Calculated properties

KCr5S8 (space group C2/m), at 600 K by r2SCAN => Λ<sub>median</sub> of heat-carrying phonons 4.7 nm, median velocity of the phonons responsible for heat conduction 2.5 km s⁻¹, median lifetime of heat-carrying phonons 2.0 ps
monoclinic Bi<sub>2</sub>FeO<sub>7</sub>Se<sub>2</sub>Cl<sub>3</sub> (space group P2<sub>1</sub>/m, monoclinic) by r2SCAN+U+rVV10 => u<sub>rms</sub>(Se) along a at 298 K 0.097 angstrom, u<sub>rms</sub>(Se) along b at 298 K 0.079 angstrom, rms thermal displacement of Se atoms parallel to c at 298 K 0.088 angstrom, u<sub>rms</sub>(Cl) along a at 298 K 0.117 angstrom, u<sub>rms</sub>(Cl) along b at 298 K 0.136 angstrom, rms thermal displacement of Cl atoms parallel to c at 298 K 0.127 angstrom
orthorhombic PdCuO<sub>2</sub> (space group Pmna, orthorhombic) by r2SCAN => highest phonon frequency ω<sub>max</sub> 635 cm⁻¹, maximum longitudinal phonon frequency at the Gamma point 633 cm⁻¹, first moment of the normalized phonon density of states 348 cm⁻¹, first-moment Debye temperature 667 K, width of the largest phonon bandgap 14 cm⁻¹, zero-point energy correction 64.7 meV atom⁻¹
orthorhombic Gd<sub>3</sub>SbO<sub>7</sub> (space group Cmcm, orthorhombic), for T = 300 K by r2SCAN => wavenumber below which vibrational modes carry 50% of the heat current 66 cm⁻¹, wavenumber below which vibrational modes carry 90% of the heat current 379 cm⁻¹
cubic In<sub>2</sub>Pt<sub>2</sub>O<sub>7</sub> (space group Fd-3m, cubic), holes in the valence band by HSE06 with spin–orbit coupling => thermoelectric power at 600 K and a carrier density of 1e+18 cm⁻³ 693 μV K⁻¹, thermoelectric power at 600 K and a carrier density of 1e+19 cm⁻³ 495 μV K⁻¹, thermoelectric power at 600 K and a carrier density of 1e+20 cm⁻³ 301 μV K⁻¹, thermoelectric power at 600 K and a carrier density of 1e+21 cm⁻³ 137 μV K⁻¹
trigonal Zn<sub>2</sub>SrP<sub>2</sub> (space group P-3m1, trigonal) by HSE06 with spin–orbit coupling => σ<sub>aa</sub>/τ at zero doping and T = 900 K 0.0018 ×10¹⁸ per Ω m s, conductivity-to-relaxation-time ratio (undoped, c direction, 900 K) 0.00058 ×10¹⁸ per Ω m s
Sn2SeS (space group Pmn21), at 300 K by r2SCAN+rVV10 => a-axis lattice thermal conductivity 3.0 W m⁻¹ K⁻¹, κ<sub>L</sub> along b 0.81 W m⁻¹ K⁻¹, κ<sub>L</sub>,c 1.5 W m⁻¹ K⁻¹
monoclinic Ag<sub>5</sub>YBa<sub>2</sub>S<sub>6</sub> (space group C2/m, monoclinic), electrons in the conduction band by HSE06 with spin–orbit coupling => thermoelectric power at 600 K and a carrier density of 1e+18 cm⁻³ -533 μV K⁻¹, thermoelectric power at 600 K and a carrier density of 1e+19 cm⁻³ -338 μV K⁻¹, thermoelectric power at 600 K and a carrier density of 1e+20 cm⁻³ -160 μV K⁻¹, thermoelectric power at 600 K and a carrier density of 1e+21 cm⁻³ -35 μV K⁻¹
monoclinic Ag<sub>6</sub>Te<sub>2</sub>Se (space group C2/m, monoclinic) by HSE06 with spin–orbit coupling => electrical conductivity per relaxation time σ/τ of the undoped material in its most conductive direction at room temperature 0.30 ×10¹⁸ per Ω m s, electrical conductivity per relaxation time σ/τ of the undoped material in its most conductive direction at 600 K 1.7 ×10¹⁸ per Ω m s, electrical conductivity per relaxation time σ/τ of the undoped material in its most conductive direction at 900 K 3.6 ×10¹⁸ per Ω m s, intrinsic conductivity per relaxation time σ/τ at room temperature along the second most conductive axis 0.22 ×10¹⁸ per Ω m s, intrinsic conductivity per relaxation time σ/τ at 600 K along the second most conductive axis 1.4 ×10¹⁸ per Ω m s, intrinsic conductivity per relaxation time σ/τ at 900 K along the second most conductive axis 3.0 ×10¹⁸ per Ω m s
BaGa(PO₄)₂ (space group No. 12) by r2SCAN (remark: has imaginary modes) => frequency of the most unstable phonon mode -55 cm⁻¹
triclinic Ag<sub>2</sub>PdS<sub>2</sub>O<sub>8</sub> (space group P-1, triclinic) by r2SCAN => formation energy from the elements -1.03 eV atom⁻¹
BaMnO3 (space group P63cm) by HSE06 => electronic dielectric constant 4.53, RI 2.13, birefringence Δn 0.494, below-bandgap Fresnel reflectance 0.130, electronic polarisability 8.89 Å³ per formula unit